At the PBEsol on r2SCAN+rVV10 geometries level, a short-circuited W(110)/Hf₀.₅Zr₀.₅O₂(001)/W(110) capacitor with a polar Pca2_1 film (thickness 8 cation layers, ordered alloy, in-plane biaxial strain +2%, bcc-W strained to the film's lattice, single domain, abrupt interfaces, cubic fluorite as the polarization reference) (remark: the same calculation in r2SCAN+rVV10 missed its lab check; includes any change in the interface's bonding) shows a Δφ_Bn on switching P from pointing toward the electrode to pointing away from it of -0.31 eV.
According to TASK on r2SCAN+rVV10 geometries, a shorted capacitor of polar (Pca21) Hf0.5Zr0.5O2 (111) between Ru(0001) electrodes (6 cation planes thick, ordered alloy, hcp Ru strained to fit the film, abrupt single-domain model, polarization counted from cubic fluorite, with Ta in place of all the outermost cations and 1/2 O added for each outermost cation at its top interface, at the bottom electrode) (remark: the same calculation in r2SCAN+rVV10 missed its lab check; includes any change in the interface's bonding) has a Δφ_Bn on switching P from pointing toward the electrode to pointing away from it of -0.37 eV.
At the RPBE on r2SCAN+rVV10 geometries level, a ferroelectric o-phase (Pca21) Hf₀.₅Zr₀.₅O₂ (001) layer between two grounded Ti-terminated TiN (111) contacts (8 cation planes thick, ordered alloy, rock-salt TiN strained to fit the film, abrupt single-domain model, polarization counted from cubic fluorite, with 1/2 N added for each outermost cation at its top interface, at the top electrode) (remark: the same calculation in r2SCAN+rVV10 missed its lab check; a band edge is near the Fermi level in r2SCAN+rVV10, so carriers may spill into the film; includes any change in the interface's bonding) shows a Δφ_Bn on switching P from pointing toward the electrode to pointing away from it of 0.74 eV.